BaSr3O8 in Immm by DFT-r2SCAN (remark: doubtful: the cell and its end members may not have kept one structure) → excess enthalpy over a mechanical mixture of I4/mmm BaO2 and I4/mmm SrO2 17.55 meV per atom
ordered Ba0.5Sr0.5O2 in #65 by RPA@r2SCAN (remark: doubtful: the cell and its end members may not have kept one structure) → excess enthalpy over a mechanical mixture of I4/mmm BaO2 and I4/mmm SrO2 35.58 meV per atom